{"compound": "gas-phase reaction Si(OCH3)3(CH2CH2CH3) + Si(OH)(CH3)(OSiH3)2 → Si(CH3)(OSiH3)2(OSi(OCH3)2(CH2CH2CH3)) + CH3OH", "system": "second reactant: a molecular model of a silanol beside a methyl; surface modeled: a low-k organosilicate", "method": "PW6B95-D3(BJ)//ωB97X-D3(BJ)", "remark": "not checked against measurements", "enthalpy change of the reaction at 298 K [kJ/mol]": -45.5}
{"compound": "gas-phase reaction AlH2(OMe) → AlH3 + HCHO", "method": "ωB97M(2)//PBE0-D3(BJ)", "remark": "not checked against measurements", "reaction enthalpy ΔH_r at T = 298 K [kJ/mol]": 220.6}